DFT results

An O atom (bonded to 2 In and 1 Zn; 2.39 Å from the defect) at interstitial H (charge -1; as a hydroxyl; nearest metals Zn at 2.4 Å, In at 2.7 Å, In at 2.8 Å, Zn at 2.9 Å and In at 2.9 Å) in amorphous InGaZnO4 of low density (4.75 g/cm³) was studied in DFT (r2SCAN) (remark: such values missed their lab check; a learned potential made the glass; metals trap two of the electrons, and in HSE06 such forms are almost never as stable as charge +1; includes a lasting rearrangement of the glass), where its quadrupole coupling C_Q of ¹⁷O equals 5.86 MHz and its field-gradient asymmetry η equals 0.56.